Computed values

At the r²SCAN level, MgNb17C9 in Cm shows an a-axis lattice constant of 11.27 Å, a lattice parameter b of 9.419 Å and a unit-cell edge length c of 7.373 Å.
At the HSE06 level, $\mathrm{Co_{Ni}}$ in NbNi$_{2}$Al$_{5}$ in #12 (1 out of 8) shows a density of states within about 0.4 eV of the Fermi energy of 0.208 states/eV per atom.
According to r2SCAN+rVV10, the (100) surface of Zr3SnN in Cmcm (5.1 Å film) has a density of states within about 0.2 eV of the Fermi energy of 0.764 states/eV per atom.
At the r2SCAN+rVV10 level, $\mathrm{Si_{Sn}}$ in Co$_{4}$Ga$_{3}$Sn in #166 (1 out of 4) shows a substitution energy E$_{sub}$ of -1.36 eV.
At the HSE06 level, Hf$_{5}$Fe$_{2}$Au in #140 shows a density of states within about 0.4 eV of the Fermi energy of 0.615 states/eV per atom.
According to r²SCAN, $\mathrm{V_{Ge}}^{0}$ (6-fold site) in Nb$_{10}$Ge$_{7}$ in #162 (34-site supercell) has a density of states within about 0.4 eV of the Fermi energy of 0.593 states/eV per atom.
According to HSE06, Fe substituting for Sn in Au5Sn in R32 (1 in 4) (remark: doubtful) has a density of states within about 0.4 eV of the Fermi energy of 0.269 states/eV per atom and a M$_{tot}$ per cell of 3.813 Bohr magnetons.
According to r²SCAN, HgCoS$_{2}$ in #166 has an a-axis lattice constant of 3.370 Å, a unit-cell edge length c of 22.52 Å, a calculated density of 7.277 g/cm³, a mean NN distance of 2.342 Å and a mean Hg–neighbor distance (2 nearest neighbors) of 2.636 Å.
At the mTASK level, a free-standing 2D crystal of Nb$_{2}$Mo$_{2}$O$_{11}$ in #166 (2-layer-thick film) shows an ionization potential of 9.17 eV.
At the PBEsol level, a CoAg$_{3}$Zn$_{4}$(110) slab in #123 (thickness t = 6.0 Å) (remark: doubtful) shows a density of states within about 0.2 eV of the Fermi energy of 0.558 states/eV per atom.
According to r2SCAN+SOC, TaSb in #198 has a density of states within about 0.4 eV of the Fermi energy of 0.640 states/eV per atom.
At the vdW-DF-cx level, YIr$_{3}$ in #12 shows a density of states within about 0.4 eV of the Fermi energy of 0.899 states/eV per atom.
At the HSE06@PBE level, the (010) surface of MgHf2O5 in Cmcm (10.3 Å film) shows a calculated direct gap E$_{g}$,dir of 5.133 eV.
According to r²SCAN, a Hf$_{2}$Zr$_{2}$CN(100) slab in #65 (thickness t = 15.1 Å) has a workfunction of 3.43 eV.
According to PBEsol, a CsKAgSb(110) slab in #40 (thickness t = 5.1 Å) has a CBM depth below vacuum of 2.04 eV.
At the r²SCAN level, a V$_{2}$MoB$_{4}$(100) slab in #71 (thickness t = 6.0 Å) shows a workfunction of 4.65 eV.
According to r²SCAN, $\mathrm{V_{Co}}^{0}$ (8-fold site) in CrCo$_{4}$Ga$_{3}$ in #123 (32-site supercell) (remark: doubtful) has a mean radial shift ⟨Δr⟩ of the defect's first neighbours (negative if inward) of -0.038 Å and a maximum atomic displacement in the host lattice of 0.045 Å.
At the LDA level, $\mathrm{Bi_{S}}$ (site 2 of 4) in SrB$_{2}$S$_{4}$ in #9 (1 out of 24) (remark: doubtful: it includes the strain energy of another functional's geometry) shows a substitution energy E$_{sub}$ of 3.98 eV.
According to HSE06, a LaZnPO(101) slab in #129 (thickness t = 10.9 Å) has a calculated direct gap E$_{g}$,dir of 1.841 eV. In experiments on bulk LaZnPO (P4/nmm), the band gap is 1.5 eV (approximate).
According to LDA, $\mathrm{Si_{P}}$ (site 5 of 6) in Ga$_{4}$P$_{3}$As in #6 (1 out of 12) (remark: doubtful: it includes the strain energy of another functional's geometry) has a substitution energy E$_{sub}$ of 1.64 eV.
At the r2SCAN+D3(BJ) level, a Sc$_{2}$HfPd$_{3}$Ge$_{3}$(010) slab in #38 (thickness t = 11.6 Å) shows a workfunction of 3.53 eV.
According to HSE06, $\mathrm{S_{P}}$ in B$_{2}$PAs in #8 (+1.2% (10$\bar{1}$0) biaxial strain ({211} of the parent cubic lattice), 1 out of 9 replaced) (remark: doubtful) has a substitution energy E$_{sub}$ of 2.32 eV.
At the BEEF-vdW level, a (10-10) film of Sc3IrGa2Al3 (about 12 Å thick (on the ordered crystal's own axes), with In for the outermost Ga) shows a workfunction of 3.97 eV.
At the rMS-RPBEl level, Sc$_{5}$ZrN$_{6}$ in #12 shows a density of states within about 0.4 eV of the Fermi energy of 0.121 states/eV per atom.